Calculated properties

When the polar o-phase of ZrO2 (Pca2_1) with Sn substituting 6.25% of the cations and 3.12% of the O sites left vacant without charge compensation (zero external stress, one special quasi-random Zr30Sn2O62 cell, domain-wall-free switching with interchange of the spacer and polar layers) is calculated with r2SCAN+rVV10, the transition-state cell volume normalised by the number of cation sites is 34.28 Å³ and the computed electronic band gap (at the transition state) is 2.76 eV.